Simulation summary

Q: What does DFT (r2SCAN) give for the (0001) facet of Ni3InSn (R-3m) (spin polarization neglected)?
A: The work function φ is 4.41 eV.

Q: What does DFT (r2SCAN) give for the (111) facet of NbW9 (P4/mmm)?
A: The work function φ is 4.52 eV.

Task: estimate the DFT (r2SCAN) result for the (201) facet of Pd3P (Pnma).
Answer: work function φ 4.85 eV

Q: What does DFT (r2SCAN) give for the (131) facet of ThNi2RuBe2 (Cmmm) (spin polarization neglected)?
A: The work function φ is 3.92 eV.